Simulation summary

crystal  space group  system  functional  remark  result
bare a-InGaZnO4  -  F atom (bonded to Ga of the surface; F-surface Ga 1.86 Å) of reacted NF3 (split into NO (with O from the slab, on O), F (on In and Zn) and 2 × F (on Ga)), coverage 0.86 × 10¹⁴ cm⁻²  HSE06 ΔSCF on r²SCAN+rVV10 geometries  its lab check passed, but had no case like this; one small patch, and a learned potential made the glass; other products may be lower  core-level F 1s binding energy (from the vacuum level of the adsorbate-free surface, calibrated to one measured line) 690.12 eV
initially clean AlN(10-10) with 1.1 nm⁻² of N replaced, each by 3 F  -  reaction N(surface) + 3/2 F2(g) → 3 F(surface) + 1/2 N2(g), simulation cell with a 0.93 nm² cross-section parallel to the surface  r²SCAN+rVV10  not checked against measurements  mean reaction energy (from zero up to this coverage) -14.51 eV
non-crystalline In-Zn oxide of metal composition In:Zn = 1:3  -  In atom (bonded to 6 O; 3.86 Å from the defect) at an O vacancy holding one H (charge +1; as H on metal; the missing O was bonded to 2 In and 2 Zn; nearest metals Zn at 1.8 Å, Zn at 2.3 Å, In at 2.5 Å, In at 2.6 Å and Zn at 2.8 Å)  LAK on r²SCAN geometries  such values missed their lab check, which had only other elements; a learned potential made the glass  quadrupole coupling C_Q of ¹¹⁵In 81 MHz
BF3 on the chlorinated monoclinic HfO2(-111) slab, terminal Cl at 2.3 nm⁻² and bridging Cl at 6.9 nm⁻²  -  molecular adsorbate, areal density 0.76 nm⁻²  RPBE-D3//r²SCAN+rVV10  not checked against measurements  adsorption energy (negative if bound) -0.19 eV
hydrolysis of the Si–N bond in the silicon nitride cluster model Si(NH2)(OH)2-NH2 by water in aqueous solution  -  3 further explicit waters, in pure water, a second alternative to the lowest path found, associative path  DLPNO-CCSD(T)/CBS//B3LYP-D4 plus ωB97M-V/SMD solvation  this method missed its lab check; ωB97M-V's Si-N barriers are far below those from measured etch rates  Gibbs energy barrier at 25 °C (largest rise from the reactants or any minimum reached first) 69.1 kJ/mol
lattice diffusion of Mo in Mo  -  -  r²SCAN+rVV10  the same calculation in r2SCAN missed its lab check; the saddle lies below the minimum in this method, so it's no true barrier  migration barrier of the Mo self-interstitial -0.02 eV
SiBr4 on unpassivated, bare Ir(111)  -  molecular adsorbate, areal density 0.98 nm⁻²  r²SCAN+rVV10  at best metastable, as a reacted form is lower in r2SCAN+rVV10  shortest bond from adsorbate Br to surface Ir 2.52 Å; shortest bond from adsorbate Si to surface Ir 2.34 Å; largest change in Br-Si bond length on adsorption 0.336 Å
tetragonal BaTiO3  P4mm  interstitial B  HSE06  the perfect host is probably unstable at 0 K; a lower state may be missing; this method missed its lab check  highest stable charge 3 e; lowest stable charge 0.00 e
bare W(110)  -  tetraisopropoxohafnium adsorbed on a full inhibitor layer of aniline (bound by aniline → C6H6N* + ½ H2; 2.0 per nm²), 1.48 nm² cell  r²SCAN+rVV10  -  shortest distance from the molecule's Hf to the surface's W 3.53 Å; shortest distance from the molecule's O to the surface's W 2.18 Å; shortest distance from the molecule's Hf to an inhibitor's N 2.32 Å; height of the precursor's Hf above the undisturbed layer's top heavy atom 0.9 Å; net Bader charge of the adsorbed molecule -0.15 e
non-crystalline SiO2 with 4.1 surface OH per nm²  -  reaction O-H* + SiHMe(OEt)2 → O-SiHMe(OEt)* + EtOH (first ligand exchange), cell cross-section 1.45 nm² parallel to the surface  ωB97M-V//r²SCAN+rVV10 with a CCSD(T) cluster correction  r2SCAN+rVV10 missed its lab check on barriers; one patch of a glass that a learned potential made  activation barrier (from the adsorbed state) 1.35 eV; transition-state energy (relative to the separated reactants) 0.05 eV; reverse barrier (from the adsorbed products) 1.35 eV
Si  -  complex of a substitutional Zn atom and interstitial Cu, charge +1, spin 1, about C3v symmetry, nucleus: Si with 4 Si at 2.36 to 2.37 Å, 3.79 Å from the atom with the most spin, mean of 6 alike  HSE06  the ground state is unsure; probably depends on the cell's size; the isotropic part lacks core polarization  principal ²⁹Si hyperfine value (smallest in size) -2.39 MHz; principal ²⁹Si hyperfine value (middle in size) -2.53 MHz; principal ²⁹Si hyperfine value (largest in size) -9.30 MHz
HfCl3(NCO)⁻(g) → HfCl2(NCO)⁻(g) + Cl(g)  -  -  ωB97M-V//ωB97X-D3(BJ)  not checked against measurements  dissociation energy at 0 K 5.10 eV